First-principles data

Q: What does DFT (r2SCAN) give for the (11-20) surface plane of Au2 Co1 Cu1 Sn4 (space group No. 156) (thickness t = 4.1 Å)?
A: The DOS near EF (about ±0.2 eV) is 0.544 states/eV per atom.

Q: What does r2SCAN+rVV10 give for an Ir_Ru center in Ca1 O4 Ru1 (space group No. 141) (sublattice concentration 1/8)?
A: The total magnetization of the cell is 1 μ_B and the largest local spin magnetic moment μ_spin is 0.888 μ_B.

Task: estimate the MACE-MPA-0 (machine-learned potential) result for Hf2 Rh4 Sc1 Zn1 (space group No. 166) (remark: doubtful: the cell is unstable against strain in DFT).
Answer: G_VRH 41.61 GPa, VRH-averaged elastic modulus E 115.3 GPa, C11 249.1 GPa, C12 138.8 GPa, C13 113.5 GPa and C33 279.8 GPa

Task: estimate the DFT (r2SCAN) result for a P_S center in C4 Cd1 Hg1 N4 S4 (space group No. 82) (x_P = 8.33%).
Answer: total magnetization of the cell 1 μ_B and largest local spin magnetic moment μ_spin 0.227 μ_B

Task: estimate the MACE-MPA-0 (machine-learned potential) result for a neutral V_Al center in Al2 Hf1 Mg1 (space group No. 123) (32-atom simulation cell, with respect to the elemental phases).
Answer: formation energy 1.83 eV

Task: estimate the WC result for the (001) surface plane of bct Sn (space group No. 139) (thickness t = 16.9 Å) (remark: doubtful: it includes the strain energy of another functional's geometry).
Answer: surface energy per unit area 0.52 J/m2
Experiment gives Sn (I41/amd) a mean surface energy of 0.673 J/m² (at melting point, in vacuum, zero creep).

Q: What does PBEsol+DMFT give for Ag1 Au3 O10 Ru2 (space group No. 25)?
A: The largest persistent d-electron local moment in the paramagnet is 0.063 μ_B, the largest instantaneous d-shell magnetic moment is 1.514 μ_B and the mass enhancement m*/m is 1.011.

Task: estimate the DFT (LDA) result for an As_Si center in pyrite-type SiN2 (sublattice concentration 1/8).
Answer: calculated max. energy gap near EF 1.997 eV and calculated highest occupied to lowest unoccupied eigenvalue gap 0.000 eV